Calculated properties

optB88-vdW//rev-vdW-DF2 gives CHCHCCHO* → CHCHCCO* + H* on Ir(111) (remark: not checked against measurements) an energy of reaction with all species adsorbed separately of -0.07 eV.

r²SCAN+rVV10 predicts that the reaction Hf(NMe2)4 → C8H23HfN4* + H* (by C-H scission; Hf(NMe2)4 = tetrakis(dimethylamido)hafnium) at a full inhibitor layer of ethanol (bound by EtOH → C2H5O* + ½ H2; 5.7 per nm²), less one molecule per cell, on clean Ru(0001) (1.57 nm² periodic slab model) (remark: not checked against measurements; the inhibitors move aside, over an unknown barrier) has an adsorbed-product state energy with respect to the isolated reactants of -0.73 eV.

r²SCAN+rVV10//rev-vdW-DF2 gives the dissociation step *SiCl₃N(CH₃)₂ → *N(CH₃)₂ + *SiCl₃ on the (111) facet of NiSi terminated by both Ni and Si (remark: not checked against measurements) an energy of reaction with all species adsorbed separately of -1.10 eV.

RPBE//r²SCAN+rVV10 predicts that the reaction Cl* + H* → HCl(g) (recombinative desorption) at neighbouring atoms of two dimers in one row (Si-Cl and Si-H) on otherwise clean Si(001)-2×1 with one P atom replacing the atom at the nearest equivalent top site not bonded to the site (2.36 nm² simulation cell) (remark: not checked against measurements) has an overall reaction energy, products separated of 2.12 eV.

ωB97M-V//r²SCAN+rVV10 gives the reaction H* + H* → H2(g) (recombinative desorption) at two bonded surface atoms (Al-H and N-H) on AlN (10-10) surface, otherwise clean (1.23 nm² simulation cell) (remark: not checked against measurements) an overall reaction energy, products separated of 1.76 eV, a reaction energy to the adsorbed products, before desorption of 1.49 eV and an energy of desorption of the gaseous product of 0.26 eV.

ωB97M-V//r²SCAN+rVV10 predicts that the etch step (*N)2(*NH)SiF + CH2F2(g) → (*N)2SiF2 + *NH(CH2F) (CH2F2 breaking the Si-N back bond (to *NH)) on β-Si₃N₄(0001) with a NH₂ coverage of 6.0 nm⁻² and a NH coverage of 6.0 nm⁻² (in-plane supercell area: 1.50 nm2) (remark: not checked against measurements; other bonds change too) has a reaction energy from the separated reactants to the product of 1.84 eV and a lowest reaction energy found among the sites, separated reactants to product of 1.93 eV.

r²SCAN+rVV10//rev-vdW-DF2 predicts that the elementary step cyclo[CH₂CH₂CH₂CH₂CHCH]* → cyclo[CH₂CH₂CH₂CHCHCH]* + H* on the Mo(110) surface (remark: not checked against measurements) has an energy of reaction with all species adsorbed separately of -0.61 eV.

rev-vdW-DF2//r²SCAN+rVV10 gives the reaction [S]* + Hf(OiPr)4 → OiPr* + [S]Hf(OiPr)3 (Hf(OiPr)4 = tetraisopropoxohafnium) at a full inhibitor layer of butanethiol (bound by BuSH → C4H9* + S* + ½ H2; 2.7 per nm²), less one molecule per cell, on bare W(110) (1.48 nm² cell) (remark: not checked against measurements) a ΔE_rxn (separated reactants → separated products) of 3.70 eV.